Computed values

Formula, Space group, Theory, Remark, Energy of formation [eV per atom]
ordered ZrGe0.25Sn0.75, "P-43m, #215", SCAN, doubtful: it includes the strain energy of another functional's geometry, 0.4